Simulation summary

a-InGaZnO4 (low density, 5.24 g/cc), O atom (bonded to 2 In and 1 Ga; 2.86 Å from the defect) at an O vacancy with one H 2.8 Å away (charge -1; as H on metal; the missing O was bonded to 2 Ga and 2 Zn; the metals nearest to the vacant site are Ga at 1.5 Å, Ga at 1.6 Å, Zn at 2.5 Å, Zn at 2.8 Å and Ga at 3.6 Å) by DFT (r2SCAN) (remark: such values missed their lab check; a learned potential made the glass; metals trap two of the electrons, and in HSE06 such forms are almost never as stable as charge +1) → ¹⁷O NMR quadrupolar coupling parameter C_Q 4.61 MHz, asymmetry parameter η of the electric field gradient tensor 0.56
amorphous oxide with a metal composition of In:Ga:Zn = 1:3:6, O atom (bonded to 2 Ga and 2 Zn; 3.06 Å from the defect) at an O vacancy with one H 3.6 Å away (charge -1; as H on metal; the missing O was bonded to 4 Zn; the metals nearest to the vacant site are Zn at 1.6 Å, In at 1.6 Å, Zn at 1.9 Å, Zn at 3.3 Å and Zn at 3.5 Å) by HSE06 on r2SCAN geometries (remark: such values missed their lab check; a learned potential made the glass; metals trap two of the electrons, and in HSE06 such forms are almost never as stable as charge +1; the sign means little, as η is near 1) → ¹⁷O NMR quadrupolar coupling parameter C_Q -3.42 MHz